Compound, Space group, Method, Result
C11H10N4O3, P-1, r2SCAN+rVV10 shifted to the HSE06 gap, refractive index at long wavelengths 1.76; electronic permittivity 3.09; refractive index at 589 nm 1.80; birefringence at long wavelengths 0.432; birefringence at 589 nm 0.471; Abbe number 25
ZrRh6Ge4, P-6m2, r²SCAN, colour CIELAB (L*) 78; colour CIELAB (a*) -1; colour CIELAB (b*) 3; colour CIELAB (C*) 3